{"compound": "trigonal Ag₂Be₆GaAlO₁₀", "space_group": "P3̄m1", "system": "temperature: 300", "method": "r²SCAN", "r2SCAN-BTE phonon thermal conductivity at 300 K, maximised over all directions [W m⁻¹ K⁻¹]": 66.62, "r2SCAN-BTE orientationally averaged lattice thermal conductivity at 300 K in the isotopically pure limit [W m⁻¹ K⁻¹]": 48.99, "Γ_4ph/Γ_total of heat-carrying phonons at 300 K (r2SCAN, BTE) [%]": 4.6, "Λ_50 at 300 K (phonon BTE, r2SCAN) [nm]": 34.2, "a-axis lattice thermal conductivity at 300 K (r2SCAN, phonon BTE) [W m⁻¹ K⁻¹]": 66.62, "phonon thermal conductivity along b at 300 K from r²SCAN Boltzmann transport calculations [W m⁻¹ K⁻¹]": 66.62}
{"compound": "Pb3SbTe2", "space_group": "P-3m1", "method": "r²SCAN+rVV10, from the Fermi surface", "directionally averaged Drude plasma energy [eV]": 4.13}
{"compound": "tetragonal HfTaSi", "space_group": "I4/mmm", "method": "r²SCAN", "magnetic moment [μ_B/atom]": 0.00}
{"compound": "orthorhombic K₂FeGeO₄", "space_group": "C222₁", "method": "r²SCAN+U", "volume per atom [Å³ per atom]": 15.8}
{"compound": "double perovskite Ba₂ScTaO₆", "method": "r²SCAN", "ion-clamped dielectric constant": 4.55, "minimum optical phonon frequency at q = 0 [cm^-1]": 112, "highest zone-centre phonon wavenumber with the longitudinal-optical (LO) correction [cm^-1]": 812, "mean wavenumber of the polar vibrational modes [cm^-1]": 176, "smallest principal static dielectric constant": 38.4}
{"compound": "cubic LiScRhSb(110)", "space_group": "F4̄3m", "method": "GGA-PBEsol", "electron work function [eV]": 2.82}
{"compound": "rhombohedral Li₂Cu₃Ag", "space_group": "R3̄m", "method": "r²SCAN", "ΔH_f [eV per atom]": -0.02}
{"compound": "tetragonal Pb₂GeO₆", "space_group": "P4₂/mnm", "method": "r²SCAN", "computed E_gap [eV]": 0.00}
{"compound": "BaSnIr2O6", "space_group": "R-3", "system": "temperature: 300", "method": "HSE", "lattice thermal conductivity along the most conductive direction at 300 K from the Boltzmann transport equation with HSE06 [W m⁻¹ K⁻¹]": 22.82, "average isotopically pure lattice thermal conductivity at 300 K (BTE, HSE06) [W m⁻¹ K⁻¹]": 16.97, "fractional four-phonon scattering rate Γ_4/Γ_tot of heat-carrying phonons at 300 K from the HSE06 Boltzmann transport equation (BTE) [%]": 4.3, "phonon mean free path at 50% cumulative lattice thermal conductivity at 300 K (BTE, HSE06) [nm]": 42.7, "HSE06 lattice thermal conductivity in the a direction at 300 K from the phonon BTE [W m⁻¹ K⁻¹]": 22.82, "lattice contribution to the thermal conductivity along b at 300 K (Boltzmann transport, HSE06 hybrid functional) [W m⁻¹ K⁻¹]": 22.82}
{"compound": "orthorhombic Rb₅Li₈Mg₆H₈F₁₇", "space_group": "Amm2", "method": "r²SCAN+rVV10", "volume per atom [Å³ per atom]": 11.2}
{"compound": "cubic Y₃Ga₃Cr₂O₁₂", "space_group": "Ia3̄d", "method": "HSE", "computed E_gap [eV]": 4.82}
{"compound": "ZrCuSiAs-type LaZnAsO(102)", "method": "r²SCAN", "E_vac − E_VBM [eV]": 3.74}
{"compound": "orthorhombic ZrW₂N₄", "space_group": "Pbcn", "method": "r²SCAN, at 300 K with vibrations", "phonon-corrected volume V at 300 K from the r2SCAN meta-GGA [Å³ per atom]": 11.44}
{"compound": "orthorhombic HgNpO₄", "space_group": "Immm", "method": "r²SCAN+U", "ΔH_f [eV per atom]": -2.01}
{"compound": "triclinic CuTa₃O₈", "space_group": "P1̄", "method": "r²SCAN", "crystal density [g cm⁻³]": 7.46, "E_hull (compound itself excluded from the hull) [meV atom⁻¹]": 24, "cohesion energy [eV per atom]": 6.95}
{"compound": "tetragonal CuZn₂Au₃Si₂Te₈", "space_group": "P4̄", "method": "AMSET without the carriers' screening of phonons (r²SCAN's bands fitted to HSE06's, with spin-orbit coupling)", "hole mobility at 600 K (AMSET) [cm² V⁻¹ s⁻¹]": 67, "AMSET power factor S²σ at optimal hole doping at 600 K [μW/(cm K²)]": 18.5, "S (AMSET, p = 10¹⁹ cm⁻³, T = 600 K) [μV/K]": 331, "maximum p-type thermoelectric figure of merit at 600 K (assumed κ_L)": 0.69, "second-best-axis μ_p at 600 K computed with AMSET [cm² V⁻¹ s⁻¹]": 62, "hole POP scattering rate at 600 K (undoped crystal) [per ps]": 57.0}
{"compound": "orthorhombic RhIr₂Sn₃", "space_group": "Pnma", "method": "r²SCAN", "ΔH_f [eV per atom]": -0.33}
{"compound": "tetragonal Sr₈Ni₇H₂₄", "space_group": "I4/mmm", "method": "r²SCAN", "minimum plasma frequency over polarization directions [eV]": 3.10, "second-largest principal plasma energy ħω_p as a fraction of the largest": 1, "solar absorptance of a flat surface [%]": 52, "daylight transmittance at a film thickness of 200 nm [%]": 3, "−ε′/ε″ (555 nm)": 0.00, "reflectance at 555 nm [%]": 11}
{"compound": "monoclinic Ac₂BeO₄(101̄)", "space_group": "P2₁/c", "method": "r²SCAN", "surface formation energy [J/m²]": 0.90}
{"compound": "cubic CaY₃Te₄", "space_group": "Pm3̄m", "method": "r²SCAN", "transparency bandwidth above the lowest plasmon energy [eV]": 0.00, "width of the hyperbolic energy window [eV]": 0.00, "chroma C*": 40, "L* colour parameter": 38, "redness (a*)": 37, "CIELAB yellow-blue coordinate b*": -15}
{"compound": "BaSnSeS2", "space_group": "Pnma", "method": "HSE06+D3", "ΔH_f [eV per atom]": -1.35}
{"compound": "trigonal Y₃NiRh₂(011̄1)", "space_group": "P3̄m1", "system": "treated as non-magnetic", "method": "r²SCAN", "surface formation energy [J/m²]": 1.34}
{"compound": "monoclinic RbCdAlTe₃", "space_group": "C2/c", "method": "HSE", "volume per atom [Å³ per atom]": 37.4}
{"compound": "monoclinic Bi₃SbS₆", "space_group": "Pc", "method": "r²SCAN+rVV10", "ΔH_f [eV per atom]": -0.09}